Calculated properties

formula	space group	case	theory	remark	me* [m_e]	experiment
Zn3CdMg2O6	P3m1, trigonal	+3% biaxial strain in the (0001) plane	GGA-PBE	-	0.20	-
MoWSe2Te2	P3m1, trigonal	-	LDA	-	0.46	-
Ga5In2P7	R3m, rhombohedral	+0.75% biaxial strain in the (0001) plane	GGA-PBE	-	0.08	-
SnCa2GeF8	P4mm, tetragonal	-	vdW-DF-C09	-	0.73	-
Al2Ga5InP8	Cm, monoclinic	-	GGA-PBEsol	doubtful	0.17	-
AgReO4	I41/a	-	WC	-	0.99	-
SnSi6C7	R3m, rhombohedral	-1% biaxial strain in the (11-20) plane	GGA-PBE	-	0.41	-
CeOSe	F-43m, cubic	-	PBE+D3(BJ)	doubtful	3.18	-
Mo2W2S7Se	Pm, monoclinic	-2% uniaxial strain along [010]	GFN1-xTB (tight binding)	doubtful	0.92	-
zirconium titanate	Pmmm, orthorhombic	+2% uniaxial strain along [001], other dimensions held	GGA-PBE	doubtful	1.12	-
willemite-II Si3N4	I-43d	+2.4% uniaxial strain along [111]	GGA-PBE	doubtful	0.77	Si3N4 (amorphous): electron mass = 0.5 m_e (film, approximate value)
TiMg4SiO8	P3m1, trigonal	-	GGA-PBEsol	doubtful	0.71	-
ScBN2	Cm, monoclinic	at 12 GPa	rev-vdW-DF2	doubtful: the gap is so narrow that the bands may be inverted	0.71	-
ZrTiSrPbO6	F-43m, cubic	-	GGA-PBEsol	doubtful	0.64	-
BiSb5Te9	-	two-dimensional (2D) nanosheet	GGA-PBE	-	0.09	-
MoSSe	-	two-dimensional (2D) nanosheet	WC	-	0.52	-
Cu2InAlO4	P2/m	-	PBE+U	-	0.50	-
Al2B4N5P	P3m1, trigonal	-	rev-vdW-DF2	doubtful: the gap is so narrow that the bands may be inverted	0.19	-
TiHfZr2O8	P1, triclinic	-0.5% biaxial strain in the (100) plane	LDA	-	2.32	-
Hf2YKO6	Amm2, orthorhombic	at 15 GPa	GGA-PBE	doubtful	0.74	-
Hf2PbSrO6	P4/mmm, tetragonal	-	PW91	doubtful	0.83	-
GeSi3	P3m1, trigonal	at 0.5 GPa	GGA-PBEsol	doubtful: the gap is so narrow that the bands may be inverted	0.27	-
InScY2N4	I-4m2, tetragonal	-	GGA-PBE	-	0.32	-
Zr2SnBaO6	Pmm2, orthorhombic	-	GGA-PBEsol	-	0.77	-
digallium tetrachloride	Pnna, orthorhombic	-	GGA-PBEsol	-	0.93	-
GaAl2P3	P3m1	-1.6% biaxial strain in the (0001) plane	LDA	-	0.33	-
Sc3C2I	P-3m1, trigonal	-	GGA-PBE	doubtful: the gap is so narrow that the bands may be inverted	0.43	-
hafnium(IV) oxide	C2/m, monoclinic	-	r²SCAN	-	2.42	-
Ag3LiO2	Ibam, orthorhombic	-	GGA-PBEsol	-	1.69	-
MoWS2Se2	Pm, monoclinic	-	LDA	doubtful	0.54	-
LuAl3O6	R3	-	PBEsol+D3(BJ)	-	0.40	-
ScSn2BiO6	Imm2	at 6 GPa	GGA-PBE	-	0.74	-